Calculated properties

We ran transition-state theory on ωB97M-V//r2SCAN+rVV10 on the reaction C8H11O2Si* + H2O → C8H12O3Si + H* at a full inhibitor layer of trimethoxy(phenyl)silane (bound by SiPh(OMe)3 + H* → SiC8H11O2* + CH4O; 2.1 per nm²) on non-crystalline SiO2 with 4.1 surface OH groups per square nanometer (1.45 nm² periodic slab, gas held at 10 Pa) (remark: r2SCAN+rVV10 missed its lab check on layers' densities and losses; one patch of a glass that a learned potential made; the slab has a lower form) and found that its Arrhenius activation energy of desorption of the gaseous product (250 °C) is 1.01 eV and its log10 of the rate constant of desorption of the gaseous product in s⁻¹ (250 °C) is 9.3.

We ran transition-state theory on HSE06-D3(BJ)//r2SCAN+rVV10 on the reaction Ru(EtCp)* + H2 → RuH* + EtCpH on amorphous WO3 with 4.1 OH per nm² (a model of tungsten's native oxide), carrying the product of O-H* + Ru(EtCp)(dmpd) → O-Ru(EtCp)* + Hdmpd (1.46 nm² cell, gas at 10 Pa) (remark: not checked against measurements; a structure isn't fully relaxed; one patch of a glass that a learned potential made; the precursor's own reaction is doubtful; with estimated vibrations) and found that its Arrhenius activation energy of desorption of the gaseous product (250 °C) is 3.30 eV and its log10 of the rate constant of desorption of the gaseous product in s⁻¹ (250 °C) is -12.8.

We ran transition-state theory on r2SCAN+rVV10 on the reaction O-H* + Hf(NO3)4 → O-Hf(NO3)3* + HNO3 at a full inhibitor layer of acetylacetone (enol) (bound by Hacac + OH* → C5H7O2* + H2O; 3.3 per nm²) on amorphous HfO2 with 6.7 OH per nm² (1.19 nm² cell, gas at 10 Pa) (remark: not checked against measurements; one patch of a glass that a learned potential made; the inhibitors move aside, over an unknown barrier; with estimated vibrations) and found that its Arrhenius activation energy of desorption of the gaseous product (250 °C) is 0.81 eV, its log10 of the prefactor of desorption of the gaseous product in s⁻¹ (250 °C) is 17.5 and its log10 of the rate constant of desorption of the gaseous product in s⁻¹ (250 °C) is 9.6.

When the reaction N-H* + Hf(MeCp)2Me(OMe) → N-Hf(MeCp)2Me* + MeOH (Hf(MeCp)2Me(OMe) = methoxo(methyl)bis(methylcyclopentadienyl)hafnium) on a-Si3N4 surface at coverages of 4.3 nm⁻² for F and 4.3 nm⁻² for NH (1.16 nm² periodic slab, gas held at 10 Pa) is calculated with transition-state theory on rev-vdW-DF2//r2SCAN+rVV10 (remark: not checked against measurements; its edge-sharing tetrahedra may be unusually reactive; one patch of a glass that a learned potential made; the slab has a lower form; with estimated vibrations), the Arrhenius activation energy of desorption of the gaseous product (250 °C) is 0.47 eV and the log10 of the rate constant of desorption of the gaseous product in s⁻¹ (250 °C) is 11.7.

When the reaction [C4H9S]* + AlHMe2 → Me* + [C4H9S]AlHMe (AlHMe2 = hydridodimethylaluminium) at a full inhibitor layer of butanethiol (bound by BuSH → C4H9S* + ½ H2; 5.6 per nm²) on bare TiN(100) (1.78 nm² cell, gas at 10 Pa) is calculated with transition-state theory on r2SCAN+rVV10 (remark: not checked against measurements; in the adsorbed product the ligand only bridges to the surface; other bonds change too; the reference layer relaxed to a lower form; with estimated vibrations), the Arrhenius activation energy of desorption of the gaseous product (250 °C) is 1.21 eV, the log10 of the prefactor of desorption of the gaseous product in s⁻¹ (250 °C) is 21.6 and the log10 of the rate constant of desorption of the gaseous product in s⁻¹ (250 °C) is 9.9.

We ran transition-state theory on ωB97M-V//r2SCAN+rVV10 on the reaction [C6H6N]H* + Ru(EtCp)2 → [C6H6N]Ru(EtCp)* + EtCpH (Ru(EtCp)2 = bis(ethylcyclopentadienyl)ruthenium) at a full inhibitor layer of aniline (bound by aniline → aniline*; 0.9 per nm²) on amorphous Al2O3 with 7.2 F per nm² (1.11 nm² cell, gas at 10 Pa) (remark: not checked against measurements; one patch of a glass that a learned potential made; the separated products may be too high; the slab has a lower form; with estimated vibrations) and found that its Arrhenius activation energy of desorption of the gaseous product (250 °C) is 0.98 eV and its log10 of the rate constant of desorption of the gaseous product in s⁻¹ (250 °C) is 8.7.

We ran transition-state theory on r2SCAN+rVV10 on the reaction [C6H6N]* + Si2Cl6 → Cl* + [C6H6N]Si(SiCl3)Cl2 at a full inhibitor layer of aniline (bound by aniline → C6H6N* + ½ H2; 5.4 per nm²) on clean Cu(111) (1.48 nm² periodic slab, gas held at 10 Pa) (remark: not checked against measurements; a surface atom is drawn up, over an unknown barrier; with estimated vibrations) and found that its Arrhenius activation energy of desorption of the gaseous product (400 °C) is 0.85 eV, its log10 of the prefactor of desorption of the gaseous product in s⁻¹ (400 °C) is 18.1 and its log10 of the rate constant of desorption of the gaseous product in s⁻¹ (400 °C) is 11.7.